Simulation summary

DFT (PBE) run on Sr4NbSnTi2O12 in I4/mmm (remark: doubtful: the cell and its end members may not have kept one structure) finished: mixing energy relative to Sr2NbTiO6 and Sr2SnTiO6 in the P4/mmm structure = 7.648 meV/atom